First-principles data

r2SCAN+rVV10 gives a shorted capacitor of polar (Pca21) Hf0.5Zr0.5O2 (111) between Pt(111) electrodes (6 cation planes thick, ordered alloy, fcc Pt strained to fit the film, abrupt single-domain model, polarization counted from cubic fluorite, with 1 O added for each outermost cation at its top interface, polarized toward the top interface, at the interface that the polarization points away from) (remark: not checked against measurements; an electrode reconstructed) a number of contacts per unit area between film O and electrode Pt atoms of 6.6 per nm², a d$_{min}$(O_film–Pt_electrode) of 1.99 angstrom, a mean interfacial bond length between film O and electrode Pt of 2.07 angstrom, a number of contacts per unit area between film Hf and electrode Pt atoms of 13.3 per nm², a d$_{min}$(Hf_film–Pt_electrode) of 3.07 angstrom and a mean interfacial bond length between film Hf and electrode Pt of 3.44 angstrom.